1. Cu2SiSe3 (space group Cmc21), (100) surface, 5.7 Å film: r²SCAN IP 5.06 eV
2. InGaAs₂, (110)-cut slab, ~8 Å thick, outermost As replaced by Sb: GGA-PBEsol IP 4.44 eV
3. CdHgS2 (space group Pmc21), (010) surface, 21.5 Å film: r²SCAN IP 6.08 eV
4. (112̄0)-oriented rhombohedral MgCd₃STe₃ surface (space group R3m), 6.7 Å thick film: GGA-PBEsol IP 5.50 eV
5. (100)-oriented tetragonal Cd₃SnSe₄ surface (space group I4̄2m), 6.2 Å thick film: N12 IP 5.40 eV
6. MgBe2Se3 (space group Cc), (010) surface, 17.3 Å film: HSEsol IP 6.39 eV
7. SiBiTe₃, neutral missing tellurium atom (VTe) in a sheet, 30-site supercell: LDA (remark: doubtful) IP 5.39 eV
8. (110)-oriented double perovskite CaHe₂ZrF₆ surface, 12.1 Å thick film: r²SCAN+D3(BJ)-ATM IP 9.16 eV
9. CdSnO3 (space group R3c), (11-20) surface, 5.5 Å film: r²SCAN IP 6.54 eV
10. (001)-oriented monoclinic Sn₂GeSi surface (space group P2₁/m), 14.0-Å-thick slab passivated with hydrogen: PBEsol+D3(BJ) IP 4.29 eV
11. (010)-oriented orthorhombic SnZrS₃ surface (space group Pnma), 5.5 Å thick film: HISS IP 6.61 eV
12. rhombohedral MnC₂O₆ (space group R3̄), two-dimensional structure, layer count 1: rVV10 IP 7.79 eV
13. Mg2ZnS2Se (space group Cmc21), (100) surface, 11.9 Å film: HSE IP 6.61 eV
14. Cd3Hg2STe4 (space group R3m), (11-20) surface, 4.5 Å film: GGA-PBEsol IP 5.31 eV
15. InSeO3F (space group P21/m), (100) surface, 8.4 Å film: HSE03 IP 8.44 eV
16. (010)-oriented orthorhombic Mg₂GeO₄ surface (space group Pbam), 18.0 Å thick film: TASK IP 6.47 eV
17. Sr2SnI6 (space group C2/m), sheet, 2 layers: r²SCAN+rVV10 IP 6.30 eV
18. PtGaS (space group P21), (100) surface, 11.0 Å film: LDA IP 5.36 eV
19. (112̄0)-oriented rhombohedral PbSnSSe surface (space group R3m), 8.4 Å thick film: r²SCAN+rVV10 (remark: doubtful: the cells may differ in a second way, such as a distortion that only some of them made, so their differences needn't come from the stated change) IP 4.43 eV
20. (100)-oriented monoclinic In₆P₅As surface (space group C2), 18.8 Å thick film: HISS IP 5.78 eV
21. (010)-oriented orthorhombic ScIn₂N₃ surface (space group Immm), 7.0 Å thick film: GGA-PBEsol IP 4.24 eV
22. Pb2SeO4F2 (space group C2/c), (110) surface, 8.7 Å film: TM IP 6.03 eV
23. (010)-oriented monoclinic Sr₅N₂S₂ surface (space group C2/m), 9.7 Å thick film: HSE IP 3.38 eV
24. CoGeTe (space group Pbca), (001) surface, 5.5 Å film: HISS+SOC IP 5.51 eV
25. (110)-oriented monoclinic TiGeO₄ surface (space group C2/m), 3.5 Å thick film: GGA-PBEsol IP 7.75 eV
26. (010)-oriented monoclinic In₂AlAs₂Sb surface (space group Cm), 6.5 Å thick film: HSE IP 5.28 eV
27. (112̄0)-oriented trigonal HgSnS surface (space group P3m1), 7.9 Å thick film: LDA IP 5.20 eV
28. (110)-oriented fluorite-type BaF₂ surface, 10.9 Å thick film: PBEsol+D3 (remark: doubtful: the pseudopotential, basis or grid may have caused an error) IP 5.99 eV
29. Cs4RbCuSb2 (space group R-3m), (11-20) surface, 12.7 Å film: GGA-PBEsol IP 2.09 eV
30. BaCa4Te5 (space group C2/m), (100) surface, 13.1 Å film: r²SCAN IP 5.11 eV
31. rock-salt AgF (space group Fm-3m), (001) surface, 4.9 Å film: rev-vdW-DF2 IP 6.05 eV
32. (010)-oriented monoclinic SbAlTe₃ surface (space group P2₁/m), 6.1 Å thick film: r²SCAN IP 5.53 eV